OsCu5 (Cmmm) / DFT (PBEsol) / Debye temperature from elastic constants 335.3 K
Zr2NbIr2 (Immm) / PET-OMat-S (machine-learned potential) / arithmetic mean of the Voigt and Reuss shear moduli 50.50 GPa / E_VRH 138.2 GPa / Hill-averaged Poisson ratio 0.369 / polycrystalline longitudinal sound velocity 4.628 km/s / polycrystalline transverse sound velocity 2.110 km/s / Debye temperature from elastic constants 263.9 K
Cu3AlS4 (I-42m), uniaxial strain ∥ [001]: +2.25% / r2SCAN meta-GGA (remark: without LO-TO splitting) / maximum zone-center phonon frequency (no LO-TO splitting) 428 cm-1
Ga3AlSb4 (P-43m), at 8 GPa / PET-OMAD-S (machine-learned potential) / directionally averaged lattice thermal conductivity κ_L at 300 K 12.33 W/(m K) / directionally averaged lattice thermal conductivity at 300 K without isotope scattering 12.46 W/(m K)
Sn4Si3C (P3m1), biaxial ε_∥ = +0.75%, (0001) plane / GFN1-xTB (tight binding) (remark: without LO-TO splitting) / maximum zone-center phonon frequency (no LO-TO splitting) 546 cm-1
InGaSe2 (R-3m) / PET-OMAD-S (machine-learned potential) / lowest zone-centre optic mode frequency (negative when imaginary) 84.93 cm-1
Ir2Si (Fm-3m) / MACE-MPA-0 (machine-learned potential) / lowest zone-centre optic mode frequency (negative when imaginary) 139.7 cm-1
Pt2Cu3Ni3 (Fmmm) / r2SCAN meta-GGA / magnetization M 0.30 μ_B/atom